DFT results

r2SCAN run on trigonal ordered In0.5Al0.5P in #156 finished: elastic Debye temperature θD = 390.4 K